MoP (P3m1, #156), ε_biaxial = +1.2%, strain plane (0001) | AM05 | density of states within about 0.4 eV of the Fermi level 0.403 states/eV per atom